Computed values

According to rev-vdW-DF2, an ordered monolayer of the thiol C12H26S (R-SH → RS* + H*, R = dodecyl, H* on a surface anion) on pristine (010) surface of β-Ga2O3 (remark: this kind of calculation missed its lab check; at one density or more, includes a rearrangement of the surface) has a packing density with the lowest energy per molecule among 1.46, 2.91 and 4.37 of 1.46 molecules/nm².

At the rev-vdW-DF2 level, an ordered monolayer of the thiol C11H24OS (R-SH → RS* + ½ H2, R = 11-hydroxyundecyl) on bare (110)-oriented tantalum surface (remark: this kind of calculation missed its lab check) shows a packing density with the lowest energy per molecule among 3.72, 4.35 and 5.21 of 3.72 molecules/nm².

At the BEEF-vdW on rev-vdW-DF2 geometries level, an ordered monolayer of the thiol C7H8S (R-SH → RS* + ½ H2, R = benzyl) on bare (111)-oriented rhodium surface (remark: this kind of calculation missed its lab check) shows a packing density with the lowest energy per molecule among 3.22, 4.02 and 4.6 of 4.02 molecules/nm².

At the optB88-vdW on rev-vdW-DF2 geometries level, an ordered monolayer of the alkyne C20H38 (C-H* + R-C≡CH → C-CH=CHR*, R = octadecyl) on diamond(111) fully terminated by H, one H per top-layer C atom (remark: this kind of calculation missed its lab check) shows a packing density with the lowest energy per molecule among 3.65, 4.56 and 5.21 of 5.21 molecules/nm².

According to r²SCAN+rVV10 on rev-vdW-DF2 geometries, an ordered monolayer of the aminosilane C12H29NSi (O-H* + R-SiMe2(NMe2) → O-SiMe2R* + HNMe2, R = octyl) on OH-terminated 4H-SiC(0001), one OH per outermost Si atom (remark: this kind of calculation missed its lab check; on the hexagonally stacked one of this polytype's two terraces) has a packing density with the lowest energy per molecule among 2.04, 2.44 and 3.05 of 2.04 molecules/nm².

At the optB88-vdW on rev-vdW-DF2 geometries level, an ordered monolayer of the alcohol C12H26O (R-OH → RO* + H*, R = dodecyl, H* on a surface anion) on pristine α-Al2O3(1-102) (remark: this kind of calculation missed its lab check) shows a more stable of the coverages 2.74 and 4.11 by energy per molecule of 4.11 molecules/nm².

According to optB88-vdW on rev-vdW-DF2 geometries, an ordered monolayer of the amine C4H11N (R-NH2 → RNH2*, R = butyl) on clean AlN(10-10) (remark: this kind of calculation missed its lab check; at one density or more, protons moved, so the layer isn't quite the equation's product) has a packing density with the lowest energy per molecule among 2.59, 3.24 and 4.32 of 2.59 molecules/nm².

According to optB88-vdW on rev-vdW-DF2 geometries, an ordered monolayer of the amine C12H27N (R-NH2 → RNH2*, R = dodecyl) on uncovered (110) surface of TiO2 with the rutile structure (remark: this kind of calculation missed its lab check; sensitive to the slab's thickness; at one density or more, not every molecule is bonded to the surface) has a packing density with the lowest energy per molecule among 2.61, 3.49 and 5.23 of 2.61 molecules/nm².